First-principles data

TM gives In3Ga4P7 (space group R3m) (on the lattice of In3Ga4As7) a calculated energy band gap of 0.42 eV.

PET-MAD-S 1.6 (machine-learned potential) gives the La-Ga-Zn compound LaGa₆Zn (space group P4/mmm) an incompressibility of 75 GPa.